We ran r2SCAN+U on O4TiV2 (Cmmm) and found that its density is 4.59 g/cm³ and its energy above competing phases is 56 meV/atom.
We ran DFT (r2SCAN) on IrMnZr (Imma) and found that its shear modulus is 96 GPa and its Young's modulus is 245 GPa.
When GdISe (Pmmn) is calculated with r2SCAN+rVV10, the magnetic moment is 0.00 μB per atom.
When Nb5Ta4Ti2 (01-1) (P-1) is calculated with DFT (r2SCAN), the surface energy is 2.53 J/m².
We ran DFT (r2SCAN) on Hf2MnAl3 (R-3m) and found that its magnetic moment is 0.00 μB per atom.
We ran DFT (r2SCAN) on RuSb16Si7Zn8 (106) (I-4) (remark: may be polar) and found that its surface energy is 0.66 J/m².
We ran DFT (r2SCAN) on Al6Cu4La (Pbam) and found that its density is 5.14 g/cm³, its energy above competing phases is 126 meV/atom, its cohesive energy is 3.99 eV/atom and its states at Fermi level is 0.24 per eV per atom.
We ran hybrid DFT (HSE06) on SnW (P213) and found that its calculated band gap is 0.00 eV.
When InNi4Zr (F-43m) is calculated with r2SCAN, from the Fermi surface, the mean plasma frequency is 3.13 eV.
When CuAu-I ordered As2GaIn (112) (P-4m2) is calculated with DFT (r2SCAN), the ionization energy is 5.11 eV.
We ran hybrid DFT (HSE06) on Cu2MgIn2S5 (Cm) and found that its calculated least direct gap is 1.26 eV and its calculated band gap with spin-orbit coupling is 1.26 eV.
When In5LiS8 (F-43m) is calculated with hybrid DFT (HSE06), the calculated band gap is 1.67 eV.
When the (0001) surface of Ru4Ir3 (P63/m) is calculated with DFT (r2SCAN), the adsorption energy of O by r2SCAN is -0.31 eV, the adsorption energy of CO by r2SCAN is -2.25 eV and the adsorption energy of O less that of CO by r2SCAN is 1.937 eV.
When a neutral Cr vacancy in CrGeO4 (Cmmm) (Cr-rich) is calculated with r2SCAN+U, the formation energy is 9.59 eV.
When EuGdP2Pd2 (11-28) (P63/mmc) is calculated with DFT (r2SCAN), the surface energy is 1.15 J/m².
When the (332) surface of Zr4PdSi (P4/mcc) is calculated with DFT (r2SCAN), the surface energy is 1.90 J/m².
When Bi5Pt3Sn (100) (P2/m) is calculated with DFT (r2SCAN), the surface energy is 0.77 J/m².
We ran DFT (r2SCAN) on GeLu2O5 (C2/c) and found that its density is 7.73 g/cm³ and its cohesive energy is 6.48 eV/atom.
When Sc4ZrNi2Bi (I4/mcm) is calculated with DFT (r2SCAN) (remark: the magnetic order is undecided), the largest atomic moment is 0.03 μB, the magnetisation is 0.02 T and the size of the spin polarisation at Fermi level is 20 %.
When the (0001) surface of Sr2Rh3Ge (R-3m) is calculated with DFT (r2SCAN), the surface energy is 0.96 J/m².
When NSi3Ta5 (P63/mcm) is calculated with DFT (r2SCAN), the volume is 14.3 Å³ per atom.
When Ni4O9Ta2 (P-3c1) is calculated with DFT (r2SCAN), the density is 7.83 g/cm³, the energy above competing phases is 19 meV/atom and the cohesive energy is 6.07 eV/atom.
We ran r2SCAN+rVV10 on Ba3Pt4Sb4 (121) (Immm) and found that its surface energy is 0.58 J/m².
When Sr5V3O13 (P63/m) is calculated with r2SCAN+rVV10, the formation energy is -3.07 eV per atom.